Simulation summary

LaSb2 [No. 64], V_{La}^0, 24-atom cell, Sb-rich by PET-OMat-S (machine-learned potential) → defect formation energy 1.01 eV
beta′-MoO3, V_{O}^0 (site 2 of 6), 32-atom cell, Mo-rich by PET-MAD-S 1.6 (machine-learned potential) → defect formation energy 0.59 eV
MgInAlO4 [No. 74], Al_{In}^0, 28-atom cell, from the pure elements by BLYP (remark: doubtful: it includes the strain energy of another functional's geometry) → defect formation energy -5.41 eV
ordered Cd0.5Hg0.5Te [No. 156], Hg_{Cd}^0, 36-atom cell, from the pure elements by GGA-PBE → defect formation energy 0.61 eV
ordered Hg0.4Zn0.6S0.8Se0.2 [No. 8], Zn_{Hg}^0 (next to 4 S), 30-atom cell, from the pure elements by GGA-PBEsol → defect formation energy -1.37 eV
GaB6As [No. 5], V_{B}^0 (site 12 of 12), 32-atom cell, from the pure elements by PBE+D3(BJ) (remark: doubtful: it includes the strain energy of another functional's geometry) → defect formation energy 2.73 eV
L12 Fe3Pt [No. 221], O_{i}^0, 32-atom cell, Fe-rich by GGA-PBEsol → defect formation energy -1.81 eV
ordered MoSe1.5Te0.5 [No. 156], V_{Te}^0, 24-atom cell, from the pure elements by PBE+D3(BJ) → defect formation energy 2.31 eV
ordered W0.5Mo0.5PCl [No. 156], V_{P}^0 (next to 3 Mo), 24-atom cell, from the pure elements by PET-OMat-S (machine-learned potential) (remark: doubtful: it includes the strain energy of another functional's geometry) → defect formation energy 1.68 eV
BaCaW2O8 [I-4], neutral O vacancy (site 1 of 2), 24-atom cell, from the pure elements by GGA-PBE → defect formation energy 5.44 eV
MgTa2O6 [No. 31], V_{Mg}^0, 36-atom cell, from the pure elements by r²SCAN (remark: doubtful: it includes the strain energy of another functional's geometry) → defect formation energy 8.78 eV
ZrN [No. 139], V_{Zr}^0, under +3% of biaxial strain in the (001) plane, 32-atom cell, Zr-rich by PET-OMAD-S (machine-learned potential) → defect formation energy 3.79 eV
BaAgAs [No. 194], V_{As}^0, 24-atom cell, from the pure elements by GGA-PBEsol → defect formation energy 3.06 eV
KLiTe [No. 129], Li_{Te}^0, under +1.5% of biaxial strain in the (001) plane, 24-atom cell, from the pure elements by AM05 (remark: doubtful: it includes the strain energy of another functional's geometry) → defect formation energy 4.68 eV
GaAl5 [C2/m], neutral Al vacancy (site 3 of 3), 36-atom cell, Ga-rich by GGA-PBEsol → defect formation energy 0.64 eV
KAlF4 [No. 127], V_{Al}^0, 24-atom cell, from the pure elements by GGA-PBEsol → defect formation energy 16.39 eV
TeO2 [No. 96], V_{Te}^0, 24-atom cell, O-rich by MACE-MPA-0+D3(BJ) (machine-learned potential) → defect formation energy 1.51 eV
MnPdAs [P31m], neutral Mn-on-As antisite (next to 6 Mn and 3 Pd), 27-atom cell, from the pure elements by SCAN (remark: doubtful: it includes the strain energy of another functional's geometry) → defect formation energy 2.26 eV
ordered Mg0.2Hg0.2Zn0.6S [No. 8], Mg_{Zn}^0 (site 2 of 3), 30-atom cell, from the pure elements by GGA-PBE (remark: doubtful: it includes the strain energy of another functional's geometry) → defect formation energy -1.12 eV
Si2GeN4 [No. 11], Ge_{Si}^0 (site 1 of 2), 28-atom cell, from the pure elements by PET-OMat-S (machine-learned potential) → defect formation energy 2.57 eV
galena (PbS) [No. 225], V_{Pb}^0, 32-atom cell, S-rich by GGA-PBE → defect formation energy 1.38 eV
Ge11Si [P1], neutral Ge vacancy (site 5 of 11), 24-atom cell, Si-rich by LDA (remark: doubtful: it includes the strain energy of another functional's geometry) → defect formation energy 2.95 eV
ordered GaP0.5As0.5 [No. 160], V_{As}^0 (site 1 of 2), 32-atom cell, from the pure elements by PET-MAD-S 1.6 (machine-learned potential) → defect formation energy 3.55 eV
ordered W0.5Mo0.5S0.25Se1.75 [No. 156], W_{Mo}^0 (site 2 of 2), 36-atom cell, from the pure elements by LDA (remark: doubtful: it includes the strain energy of another functional's geometry) → defect formation energy 0.47 eV
Th2Co17 [R-3m], neutral Co vacancy (site 3 of 4), 38-atom cell, Co-rich by r²SCAN → defect formation energy 1.59 eV
SnSi2Ge3 [No. 8], Sn_{Si}^0 (next to 2 Ge, 1 Si and 1 Sn), 36-atom cell, from the pure elements by GGA-PBEsol → defect formation energy 0.23 eV
ordered Sb2S1.5Se0.5Te, Te_{Sb}^0 (site 1 of 4) in a sheet, 20-atom cell, from the pure elements by GGA-PBEsol → defect formation energy 1.16 eV
Hf4Co7Ge6 [No. 229], Hf_{Co}^0 (6-fold site), 34-atom cell, from the pure elements by GGA-PBEsol (remark: doubtful) → defect formation energy 1.52 eV
ZrMoN2 [No. 187], Zr_{Mo}^0, 36-atom cell, from the pure elements by LAK (remark: doubtful: it includes the strain energy of another functional's geometry) → defect formation energy -2.44 eV
ordered In0.5Al0.5N [No. 122], Al_{In}^0, 32-atom cell, from the pure elements by MACE-MPA-0 (machine-learned potential) → defect formation energy -2.57 eV
Ge5Si [No. 156], V_{Si}^0, 24-atom cell, Ge-rich by SevenNet-0 (machine-learned potential) → defect formation energy 0.99 eV
ordered Hf0.25Zr0.75O2 [No. 38], Hf_{Zr}^0 (site 2 of 2), 24-atom cell, from the pure elements by GGA-PBE (remark: doubtful) → defect formation energy -0.27 eV